{"compound": "Mg2O4Si", "space_group": "Cmc21", "system": "at 15 GPa", "method": "r2SCAN", "length of lattice vector a [Å]": 2.706, "b-axis lattice constant [Å]": 9.140, "lattice constant c [Å]": 9.177, "density ρ [g cm⁻³]": 4.117, "mean NN distance [Å]": 1.814, "minimum first-shell coordination distance d_min of Si [Å]": 1.688, "measured": "Mg2O4Si (olivine, Pnma) at ambient pressure: density 3.21 g/cm³"}